Calculated properties

When CsTiSe3 (P-1) is calculated with r2SCAN+rVV10, the heat of formation is -1.31 eV atom⁻¹.